Relaxed structures from a DFT study of WF6 adsorbed on fluorinated α-Al2O3(0001), with 5.1 terminal F and 5.1 bridging F per nm²

They can include metastable forms and reference structures, such as a clean host or a free molecule. Learned potentials proposed many of the starting structures, and made any amorphous part.

A slab (Al56F34O70W), relaxed in r2SCAN+rVV10 with the first 42 atoms held:
161
Lattice="12.5758 0 0 -6.2879 10.891 0 0 0 32" pbc="T T F"
F 8.126 1.446 5.001
F 3.639 3.002 5.001
F -0.848 4.56 5
F 7.23 6.113 5.001
F 2.74 7.672 5
F -1.755 9.225 5
F 6.331 10.783 5
Al 0.031 0.167 6.603
Al 8.114 1.724 6.604
Al 3.624 3.28 6.603
Al -0.867 4.836 6.604
Al 7.217 6.391 6.604
Al 2.726 7.947 6.604
Al -1.766 9.503 6.603
F 8.436 0.029 7.319
F 3.944 1.585 7.319
F -0.547 3.14 7.318
F 7.538 4.697 7.318
F 3.046 6.253 7.318
F -1.444 7.808 7.318
F 6.639 9.364 7.318
O 11.106 0.622 7.385
O 1.325 1.072 7.357
O 6.614 2.178 7.385
O 9.409 2.628 7.357
O 2.123 3.734 7.385
O 4.918 4.184 7.357
O -2.368 5.29 7.385
O 0.427 5.74 7.357
O 5.716 6.846 7.385
O -4.065 7.295 7.357
O 1.225 8.402 7.385
O 4.02 8.852 7.357
O -3.267 9.957 7.385
O -0.472 10.407 7.357
Al 5.508 1.033 8.221
Al 1.017 2.589 8.221
Al 9.102 4.145 8.221
Al 4.61 5.701 8.221
Al 0.118 7.257 8.221
Al -4.372 8.813 8.221
Al 3.712 10.369 8.221
Al 2.663 0.47 8.542
Al 10.748 2.026 8.541
Al 6.256 3.582 8.542
Al 1.764 5.138 8.543
Al -2.727 6.693 8.542
Al 5.358 8.249 8.542
Al 0.866 9.805 8.543
O 4.288 0.11 9.469
O 6.813 0.525 9.487
O 9.611 0.9 9.466
O -0.202 1.666 9.467
O 2.322 2.082 9.488
O 5.119 2.456 9.467
O 7.883 3.221 9.465
O 10.408 3.635 9.485
O 0.627 4.012 9.467
O 3.39 4.778 9.468
O 5.913 5.194 9.484
O 8.713 5.567 9.463
O -1.1 6.335 9.466
O 1.423 6.75 9.488
O 4.22 7.124 9.466
O 6.983 7.891 9.464
O -3.067 8.306 9.486
O -0.271 8.68 9.469
O 2.492 9.445 9.468
O 5.016 9.861 9.488
O -4.762 10.236 9.467
Al 0.015 0.01 10.293
Al 8.1 1.567 10.29
Al 3.608 3.123 10.293
Al -0.886 4.678 10.293
Al 7.201 6.234 10.291
Al 2.709 7.789 10.293
Al -1.783 9.343 10.296
Al 5.375 1.03 10.818
Al 0.885 2.587 10.819
Al 8.97 4.144 10.82
Al 4.48 5.7 10.818
Al -0.018 7.254 10.822
Al -4.505 8.809 10.817
Al 3.58 10.366 10.818
O 8.354 0.141 11.644
O 11.155 0.515 11.624
O 1.104 0.93 11.649
O 6.66 2.073 11.623
O 9.187 2.489 11.648
O 2.171 3.626 11.628
O 4.694 4.042 11.646
O 7.45 4.809 11.627
O -2.311 5.181 11.614
O 0.208 5.598 11.648
O 2.968 6.364 11.65
O 5.764 6.738 11.626
O 8.287 7.158 11.637
O 1.271 8.295 11.628
O 3.797 8.71 11.648
O 6.56 9.475 11.649
O -3.22 9.85 11.628
O -0.695 10.264 11.649
O 3.865 1.695 11.651
O -0.624 3.25 11.651
O -1.53 7.914 11.655
Al 2.73 0.569 12.577
Al 10.813 2.128 12.577
Al 6.325 3.691 12.566
Al 1.832 5.239 12.575
Al -2.677 6.777 12.592
Al 5.427 8.345 12.575
Al 0.933 9.909 12.573
Al 12.459 0.004 12.885
Al 7.964 1.57 12.881
Al 3.477 3.118 12.887
Al -1.016 4.679 12.883
Al 7.086 6.224 12.885
Al 2.58 7.789 12.886
Al -1.916 9.335 12.888
O 6.862 0.425 13.729
O 2.368 1.977 13.735
O 7.653 3.095 13.746
O 10.464 3.543 13.738
O 5.964 5.091 13.725
F 8.659 5.671 13.717
O 1.474 6.647 13.733
O -3.023 8.2 13.737
O 5.064 9.754 13.73
F 9.539 1.01 13.776
O -0.424 1.519 13.759
F 5.038 2.568 13.806
F 0.555 4.126 13.8
O 3.171 4.634 13.759
O -1.316 6.19 13.76
F 4.143 7.237 13.805
O 6.764 7.741 13.758
F -0.347 8.794 13.808
O 2.272 9.305 13.759
F -4.84 10.346 13.806
O -2.218 10.855 13.76
Al 5.361 0.876 14.508
Al 0.864 2.433 14.506
Al 4.467 5.542 14.506
Al -0.028 7.099 14.508
Al -4.524 8.649 14.513
Al 3.565 10.216 14.506
Al 8.976 3.86 14.605
F 9.124 2.62 15.921
F 8.847 4.891 16.016
F 5.361 1.137 16.118
F 0.822 2.701 16.114
F 4.467 5.791 16.117
F -0.055 7.339 16.12
F -4.544 8.905 16.122
F 3.556 10.484 16.114
F 7.117 3.477 17.224
F -1.94 3.856 17.405
W 8.868 3.581 17.767
F 8.684 1.797 18.115
F 8.383 5.248 18.346
F 9.3 3.494 19.544

A slab (Al56F34O70W), relaxed in r2SCAN+rVV10 with the first 42 atoms held:
161
Lattice="12.5758 0 0 -6.2879 10.891 0 0 0 32" pbc="T T F"
F 8.126 1.446 5.001
F 3.639 3.002 5.001
F -0.848 4.56 5
F 7.23 6.113 5.001
F 2.74 7.672 5
F -1.755 9.225 5
F 6.331 10.783 5
Al 0.031 0.167 6.603
Al 8.114 1.724 6.604
Al 3.624 3.28 6.603
Al -0.867 4.836 6.604
Al 7.217 6.391 6.604
Al 2.726 7.947 6.604
Al -1.766 9.503 6.603
F 8.436 0.029 7.319
F 3.944 1.585 7.319
F -0.547 3.14 7.318
F 7.538 4.697 7.318
F 3.046 6.253 7.318
F -1.444 7.808 7.318
F 6.639 9.364 7.318
O 11.106 0.622 7.385
O 1.325 1.072 7.357
O 6.614 2.178 7.385
O 9.409 2.628 7.357
O 2.123 3.734 7.385
O 4.918 4.184 7.357
O -2.368 5.29 7.385
O 0.427 5.74 7.357
O 5.716 6.846 7.385
O -4.065 7.295 7.357
O 1.225 8.402 7.385
O 4.02 8.852 7.357
O -3.267 9.957 7.385
O -0.472 10.407 7.357
Al 5.508 1.033 8.221
Al 1.017 2.589 8.221
Al 9.102 4.145 8.221
Al 4.61 5.701 8.221
Al 0.118 7.257 8.221
Al -4.372 8.813 8.221
Al 3.712 10.369 8.221
Al 2.663 0.47 8.543
Al 10.748 2.026 8.541
Al 6.256 3.582 8.542
Al 1.764 5.138 8.543
Al -2.727 6.693 8.542
Al 5.358 8.249 8.542
Al 0.866 9.805 8.543
O 4.289 0.109 9.469
O 6.813 0.526 9.488
O 9.611 0.9 9.467
O -0.201 1.666 9.468
O 2.322 2.082 9.489
O 5.119 2.456 9.467
O 7.883 3.221 9.466
O 10.408 3.635 9.486
O 0.627 4.012 9.467
O 3.39 4.778 9.468
O 5.913 5.195 9.485
O 8.712 5.567 9.464
O -1.099 6.335 9.466
O 1.424 6.75 9.488
O 4.22 7.124 9.467
O 6.983 7.891 9.465
O -3.067 8.306 9.486
O -0.271 8.68 9.469
O 2.492 9.445 9.469
O 5.016 9.861 9.489
O -4.762 10.236 9.468
Al 0.015 0.01 10.296
Al 8.1 1.567 10.293
Al 3.609 3.123 10.294
Al -0.886 4.678 10.295
Al 7.201 6.234 10.293
Al 2.709 7.789 10.295
Al -1.783 9.343 10.298
Al 5.376 1.029 10.82
Al 0.885 2.586 10.82
Al 8.97 4.144 10.822
Al 4.48 5.699 10.82
Al -0.018 7.253 10.824
Al -4.505 8.809 10.819
Al 3.58 10.366 10.82
O 8.354 0.141 11.648
O 11.154 0.516 11.628
O 6.66 2.072 11.629
O 2.171 3.627 11.63
O 4.694 4.042 11.649
O 7.451 4.806 11.633
O -2.31 5.182 11.614
O 5.764 6.738 11.63
O 8.286 7.158 11.639
O 1.271 8.294 11.631
O -3.22 9.85 11.631
O 1.103 0.93 11.652
O 3.866 1.695 11.652
O 9.185 2.488 11.651
O -0.623 3.25 11.653
O 0.208 5.598 11.652
O 2.968 6.364 11.653
O -1.53 7.915 11.658
O 3.797 8.709 11.651
O 6.56 9.475 11.652
O -0.695 10.264 11.652
Al 2.73 0.569 12.579
Al 10.813 2.13 12.58
Al 6.325 3.689 12.572
Al 1.831 5.239 12.579
Al -2.677 6.777 12.595
Al 5.427 8.346 12.578
Al 0.932 9.907 12.577
Al 12.458 0.006 12.89
Al 7.965 1.567 12.886
Al 3.477 3.118 12.889
Al -1.015 4.679 12.886
Al 7.085 6.224 12.888
Al 2.579 7.787 12.889
Al -1.916 9.334 12.892
O 6.862 0.423 13.733
O 2.369 1.976 13.734
O 10.457 3.548 13.728
O 5.964 5.09 13.73
F 8.658 5.672 13.721
O 1.474 6.646 13.738
O -3.024 8.2 13.74
O 5.064 9.755 13.735
F 9.538 1.008 13.782
O -0.426 1.521 13.765
F 5.038 2.568 13.808
O 7.652 3.087 13.763
F 0.551 4.123 13.813
O 3.171 4.633 13.763
O -1.316 6.191 13.763
F 4.142 7.236 13.811
O 6.763 7.74 13.762
F -0.348 8.792 13.813
O 2.271 9.303 13.762
F -4.841 10.346 13.811
O -2.218 10.854 13.765
Al 5.361 0.876 14.511
Al 0.868 2.428 14.514
Al 4.465 5.542 14.508
Al -0.029 7.096 14.515
Al -4.525 8.648 14.517
Al 3.563 10.215 14.511
Al 8.974 3.864 14.608
F 9.242 2.648 15.929
F 8.818 4.894 16.019
F 5.371 1.152 16.118
F 0.869 2.66 16.128
F 4.469 5.787 16.12
F -0.052 7.343 16.127
F -4.545 8.9 16.127
F 3.541 10.474 16.12
F -1.499 4.159 16.83
F 7.726 3.401 17.702
W 9.521 3.707 17.714
F 10.355 2.102 17.968
F -3.012 5.457 18.242
F 9.467 3.538 19.536

A slab (Al56F34O70W), relaxed in r2SCAN+rVV10 with the first 42 atoms held:
161
Lattice="12.5758 0 0 -6.2879 10.891 0 0 0 32" pbc="T T F"
F 8.126 1.446 5.001
F 3.639 3.002 5.001
F -0.848 4.56 5
F 7.23 6.113 5.001
F 2.74 7.672 5
F -1.755 9.225 5
F 6.331 10.783 5
Al 0.031 0.167 6.603
Al 8.114 1.724 6.604
Al 3.624 3.28 6.603
Al -0.867 4.836 6.604
Al 7.217 6.391 6.604
Al 2.726 7.947 6.604
Al -1.766 9.503 6.603
F 8.436 0.029 7.319
F 3.944 1.585 7.319
F -0.547 3.14 7.318
F 7.538 4.697 7.318
F 3.046 6.253 7.318
F -1.444 7.808 7.318
F 6.639 9.364 7.318
O 11.106 0.622 7.385
O 1.325 1.072 7.357
O 6.614 2.178 7.385
O 9.409 2.628 7.357
O 2.123 3.734 7.385
O 4.918 4.184 7.357
O -2.368 5.29 7.385
O 0.427 5.74 7.357
O 5.716 6.846 7.385
O -4.065 7.295 7.357
O 1.225 8.402 7.385
O 4.02 8.852 7.357
O -3.267 9.957 7.385
O -0.472 10.407 7.357
Al 5.508 1.033 8.221
Al 1.017 2.589 8.221
Al 9.102 4.145 8.221
Al 4.61 5.701 8.221
Al 0.118 7.257 8.221
Al -4.372 8.813 8.221
Al 3.712 10.369 8.221
Al 2.664 0.47 8.541
Al 10.747 2.027 8.542
Al 6.257 3.582 8.543
Al 1.762 5.137 8.544
Al -2.727 6.693 8.543
Al 5.358 8.249 8.54
Al 0.866 9.804 8.543
O 4.291 0.11 9.469
O 6.813 0.527 9.49
O 9.611 0.9 9.468
O -0.202 1.666 9.469
O 2.323 2.082 9.488
O 5.12 2.456 9.469
O 7.883 3.218 9.468
O 10.408 3.634 9.488
O 0.625 4.011 9.471
O 3.39 4.777 9.469
O 5.914 5.195 9.484
O 8.713 5.566 9.463
O -1.1 6.334 9.468
O 1.423 6.749 9.488
O 4.22 7.124 9.466
O 6.982 7.893 9.46
O -3.065 8.308 9.482
O -0.271 8.68 9.47
O 2.492 9.445 9.469
O 5.015 9.861 9.488
O -4.761 10.237 9.465
Al 0.015 0.01 10.291
Al 8.102 1.566 10.296
Al 3.609 3.122 10.295
Al -0.888 4.679 10.303
Al 7.203 6.236 10.292
Al 2.709 7.788 10.293
Al -1.782 9.343 10.297
Al 5.378 1.031 10.821
Al 0.882 2.588 10.821
Al 8.969 4.144 10.825
Al 4.481 5.697 10.82
Al -0.021 7.251 10.826
Al -4.502 8.811 10.813
Al 3.581 10.365 10.819
O 11.154 0.515 11.629
O 6.662 2.072 11.639
O 2.17 3.625 11.631
O 7.449 4.803 11.629
O -2.308 5.174 11.62
O 5.764 6.737 11.627
O 8.284 7.165 11.624
O 1.271 8.293 11.631
O 6.562 9.477 11.643
O -3.218 9.852 11.626
O 8.356 0.14 11.652
O 1.104 0.932 11.651
O 3.866 1.695 11.655
O 9.187 2.487 11.659
O -0.626 3.247 11.664
O 4.696 4.04 11.652
O 0.207 5.595 11.653
O 2.969 6.362 11.652
O -1.532 7.913 11.659
O 3.798 8.708 11.65
O -0.692 10.266 11.653
Al 2.729 0.568 12.578
Al 10.813 2.126 12.588
Al 6.334 3.691 12.582
Al 1.828 5.237 12.578
Al -2.686 6.775 12.603
Al 5.434 8.343 12.567
Al 0.932 9.906 12.577
Al 12.466 0.003 12.882
Al 7.969 1.571 12.892
Al 3.478 3.12 12.887
Al -1.028 4.672 12.901
Al 7.092 6.226 12.887
Al 2.58 7.782 12.886
Al -1.916 9.333 12.887
O 6.867 0.423 13.744
O 2.371 1.977 13.74
O 5.968 5.092 13.73
F 8.67 5.713 13.662
O 1.476 6.644 13.736
O -3.021 8.208 13.742
O 5.075 9.747 13.724
F 9.543 0.993 13.787
O -0.424 1.511 13.767
F 5.041 2.57 13.812
O 7.668 3.083 13.784
O 10.456 3.527 13.768
F 0.552 4.121 13.813
O 3.171 4.633 13.763
O -1.311 6.191 13.766
F 4.142 7.235 13.812
O 6.765 7.743 13.756
F -0.344 8.796 13.808
O 2.271 9.296 13.763
F -4.835 10.346 13.799
O -2.219 10.854 13.761
Al 5.356 0.878 14.5
Al 0.866 2.428 14.509
Al 4.468 5.542 14.507
Al -0.026 7.101 14.511
Al -4.524 8.644 14.519
Al 3.577 10.198 14.486
Al 8.978 3.874 14.668
F 9.15 2.439 15.993
F 8.836 4.901 15.956
F 5.34 1.155 16.111
F 0.813 2.681 16.121
F 4.452 5.779 16.121
F -0.022 7.374 16.12
F -4.561 8.949 16.121
F 3.6 10.446 16.101
F 7.76 0.633 17.301
F 7.076 3.136 17.29
W 8.534 2.19 17.849
F 10.118 1.334 18.119
F 9.363 3.74 18.335
F 7.91 1.946 19.527

A slab (Al56F34O70W), relaxed in r2SCAN+rVV10 with the first 42 atoms held:
161
Lattice="12.5758 0 0 -6.2879 10.891 0 0 0 32" pbc="T T F"
F 8.126 1.446 5.001
F 3.639 3.002 5.001
F -0.848 4.56 5
F 7.23 6.113 5.001
F 2.74 7.672 5
F -1.755 9.225 5
F 6.331 10.783 5
Al 0.031 0.167 6.603
Al 8.114 1.724 6.604
Al 3.624 3.28 6.603
Al -0.867 4.836 6.604
Al 7.217 6.391 6.604
Al 2.726 7.947 6.604
Al -1.766 9.503 6.603
F 8.436 0.029 7.319
F 3.944 1.585 7.319
F -0.547 3.14 7.318
F 7.538 4.697 7.318
F 3.046 6.253 7.318
F -1.444 7.808 7.318
F 6.639 9.364 7.318
O 11.106 0.622 7.385
O 1.325 1.072 7.357
O 6.614 2.178 7.385
O 9.409 2.628 7.357
O 2.123 3.734 7.385
O 4.918 4.184 7.357
O -2.368 5.29 7.385
O 0.427 5.74 7.357
O 5.716 6.846 7.385
O -4.065 7.295 7.357
O 1.225 8.402 7.385
O 4.02 8.852 7.357
O -3.267 9.957 7.385
O -0.472 10.407 7.357
Al 5.508 1.033 8.221
Al 1.017 2.589 8.221
Al 9.102 4.145 8.221
Al 4.61 5.701 8.221
Al 0.118 7.257 8.221
Al -4.372 8.813 8.221
Al 3.712 10.369 8.221
Al 2.663 0.47 8.543
Al 10.748 2.026 8.541
Al 6.256 3.582 8.542
Al 1.763 5.138 8.543
Al -2.727 6.693 8.543
Al 5.358 8.249 8.542
Al 0.866 9.804 8.543
O 4.289 0.109 9.469
O 6.813 0.526 9.488
O 9.611 0.9 9.467
O -0.201 1.665 9.468
O 2.322 2.082 9.489
O 5.119 2.455 9.467
O 7.883 3.22 9.466
O 10.408 3.635 9.486
O 0.627 4.011 9.468
O 3.39 4.778 9.468
O 5.913 5.194 9.485
O 8.712 5.567 9.464
O -1.099 6.335 9.466
O 1.424 6.749 9.488
O 4.22 7.124 9.467
O 6.983 7.891 9.465
O -3.067 8.306 9.486
O -0.271 8.679 9.469
O 2.492 9.445 9.469
O 5.016 9.861 9.489
O -4.762 10.236 9.468
Al 0.015 0.01 10.296
Al 8.1 1.566 10.293
Al 3.608 3.123 10.295
Al -0.886 4.678 10.295
Al 7.201 6.234 10.294
Al 2.709 7.789 10.295
Al -1.783 9.343 10.298
Al 5.375 1.029 10.82
Al 0.885 2.586 10.821
Al 8.97 4.144 10.822
Al 4.48 5.699 10.82
Al -0.019 7.253 10.824
Al -4.505 8.809 10.819
Al 3.58 10.366 10.82
O 8.354 0.14 11.648
O 11.154 0.515 11.629
O 6.66 2.072 11.629
O 2.171 3.626 11.63
O 4.694 4.041 11.649
O 7.451 4.806 11.633
O -2.31 5.182 11.615
O 5.764 6.737 11.63
O 8.286 7.158 11.639
O 1.271 8.293 11.631
O -3.22 9.85 11.632
O 1.103 0.93 11.652
O 3.866 1.694 11.653
O 9.185 2.488 11.652
O -0.623 3.25 11.653
O 0.208 5.597 11.652
O 2.968 6.363 11.653
O -1.53 7.914 11.658
O 3.797 8.709 11.652
O 6.56 9.475 11.653
O -0.695 10.263 11.652
Al 2.729 0.569 12.581
Al 10.813 2.13 12.581
Al 6.325 3.688 12.572
Al 1.831 5.238 12.58
Al -2.678 6.777 12.596
Al 5.427 8.345 12.579
Al 0.932 9.906 12.577
Al 12.459 0.005 12.89
Al 7.964 1.566 12.886
Al 3.477 3.117 12.889
Al -1.016 4.679 12.886
Al 7.086 6.223 12.889
Al 2.579 7.787 12.89
Al -1.916 9.334 12.892
O 6.862 0.422 13.733
O 2.368 1.976 13.735
O 10.458 3.547 13.731
O 5.965 5.089 13.731
F 8.659 5.672 13.721
O 1.474 6.645 13.738
O -3.024 8.2 13.741
O 5.064 9.754 13.736
F 9.538 1.008 13.783
O -0.425 1.52 13.765
F 5.038 2.568 13.808
O 7.652 3.086 13.762
F 0.552 4.123 13.811
O 3.171 4.633 13.764
O -1.316 6.19 13.764
F 4.143 7.236 13.812
O 6.763 7.74 13.762
F -0.348 8.792 13.813
O 2.271 9.303 13.762
F -4.841 10.346 13.812
O -2.218 10.854 13.766
Al 5.361 0.875 14.511
Al 0.867 2.429 14.514
Al 4.466 5.541 14.509
Al -0.028 7.096 14.516
Al -4.525 8.648 14.518
Al 3.563 10.214 14.512
Al 8.974 3.861 14.61
F 9.239 2.642 15.929
F 8.8 4.887 16.02
F 5.371 1.152 16.119
F 0.86 2.669 16.127
F 4.471 5.785 16.121
F -0.052 7.343 16.127
F -4.545 8.899 16.128
F 3.54 10.472 16.121
F -1.544 4.151 16.91
F 7.654 3.375 17.649
W 9.447 3.688 17.732
F 10.274 2.083 18.005
F -3.115 5.436 18.273
F 9.327 3.507 19.549

A slab (Al56F34O70W), relaxed in r2SCAN+rVV10 with the first 42 atoms held:
161
Lattice="12.5758 0 0 -6.2879 10.891 0 0 0 32" pbc="T T F"
F 8.126 1.446 5.001
F 3.639 3.002 5.001
F -0.848 4.56 5
F 7.23 6.113 5.001
F 2.74 7.672 5
F -1.755 9.225 5
F 6.331 10.783 5
Al 0.031 0.167 6.603
Al 8.114 1.724 6.604
Al 3.624 3.28 6.603
Al -0.867 4.836 6.604
Al 7.217 6.391 6.604
Al 2.726 7.947 6.604
Al -1.766 9.503 6.603
F 8.436 0.029 7.319
F 3.944 1.585 7.319
F -0.547 3.14 7.318
F 7.538 4.697 7.318
F 3.046 6.253 7.318
F -1.444 7.808 7.318
F 6.639 9.364 7.318
O 11.106 0.622 7.385
O 1.325 1.072 7.357
O 6.614 2.178 7.385
O 9.409 2.628 7.357
O 2.123 3.734 7.385
O 4.918 4.184 7.357
O -2.368 5.29 7.385
O 0.427 5.74 7.357
O 5.716 6.846 7.385
O -4.065 7.295 7.357
O 1.225 8.402 7.385
O 4.02 8.852 7.357
O -3.267 9.957 7.385
O -0.472 10.407 7.357
Al 5.508 1.033 8.221
Al 1.017 2.589 8.221
Al 9.102 4.145 8.221
Al 4.61 5.701 8.221
Al 0.118 7.257 8.221
Al -4.372 8.813 8.221
Al 3.712 10.369 8.221
Al 2.663 0.47 8.54
Al 10.746 2.025 8.543
Al 6.257 3.582 8.541
Al 1.764 5.138 8.542
Al -2.726 6.694 8.543
Al 5.356 8.249 8.544
Al 0.867 9.805 8.542
O 4.286 0.113 9.46
O 6.815 0.529 9.482
O 9.611 0.9 9.47
O -0.203 1.666 9.469
O 2.32 2.082 9.488
O 5.12 2.458 9.465
O 7.884 3.222 9.469
O 10.407 3.639 9.491
O 0.628 4.011 9.469
O 3.391 4.778 9.469
O 5.916 5.194 9.488
O 8.714 5.567 9.469
O -1.1 6.33 9.468
O 1.425 6.746 9.488
O 4.218 7.122 9.471
O 6.983 7.889 9.469
O -3.069 8.306 9.484
O -0.269 8.678 9.463
O 2.494 9.446 9.468
O 5.017 9.86 9.488
O -4.763 10.235 9.467
Al 0.014 0.008 10.293
Al 8.099 1.564 10.296
Al 3.608 3.122 10.291
Al -0.881 4.678 10.296
Al 7.202 6.234 10.295
Al 2.705 7.791 10.302
Al -1.78 9.348 10.292
Al 5.379 1.031 10.813
Al 0.885 2.586 10.819
Al 8.97 4.143 10.821
Al 4.475 5.7 10.821
Al -0.013 7.255 10.825
Al -4.502 8.808 10.82
Al 3.572 10.363 10.826
O 11.152 0.514 11.631
O 3.867 1.697 11.643
O 6.663 2.073 11.625
O 2.171 3.626 11.629
O -2.321 5.184 11.639
O 5.763 6.737 11.631
O -1.534 7.915 11.63
O 1.285 8.286 11.62
O -3.219 9.848 11.627
O -0.699 10.277 11.624
O 8.349 0.134 11.658
O 1.103 0.929 11.65
O 9.189 2.486 11.653
O -0.628 3.252 11.653
O 4.697 4.043 11.65
O 7.459 4.806 11.655
O 0.204 5.599 11.659
O 2.967 6.359 11.664
O 8.289 7.152 11.652
O 3.8 8.707 11.653
O 6.562 9.473 11.652
Al 2.739 0.563 12.567
Al 10.812 2.126 12.578
Al 6.321 3.679 12.578
Al 1.83 5.237 12.588
Al -2.649 6.803 12.583
Al 5.421 8.349 12.578
Al 0.907 9.886 12.603
Al 12.461 0.002 12.886
Al 7.964 1.553 12.886
Al 3.483 3.115 12.881
Al -1.014 4.683 12.893
Al 7.071 6.231 12.887
Al 2.566 7.784 12.901
Al -1.891 9.337 12.887
O 6.859 0.428 13.742
O 2.381 1.967 13.723
O 10.459 3.535 13.746
O 5.964 5.088 13.739
O -3.015 8.203 13.731
F -0.312 8.824 13.663
O 5.069 9.755 13.737
F 9.536 1.017 13.808
O -0.424 1.517 13.764
F 5.045 2.567 13.798
O 7.66 3.074 13.759
F 0.56 4.104 13.788
O 3.17 4.622 13.767
F 8.634 5.681 13.812
O -1.314 6.195 13.785
O 1.474 6.639 13.768
F 4.145 7.233 13.813
O 6.764 7.745 13.764
O 2.282 9.303 13.766
F -4.84 10.347 13.813
O -2.218 10.855 13.756
Al 5.357 0.865 14.519
Al 0.883 2.418 14.487
Al 8.946 3.989 14.499
Al 4.459 5.54 14.508
Al -4.514 8.653 14.507
Al 3.567 10.212 14.511
Al -0.003 6.986 14.668
F 0.169 5.549 15.992
F -0.142 8.011 15.957
F 5.321 1.169 16.12
F 0.912 2.666 16.101
F 8.915 4.262 16.11
F 4.407 5.793 16.121
F -4.53 8.889 16.122
F 3.571 10.487 16.12
F -1.244 3.731 17.249
F -1.936 6.236 17.233
W -0.493 5.288 17.829
F 1.086 4.438 18.138
F 0.314 6.837 18.35
F -1.169 5.03 19.486
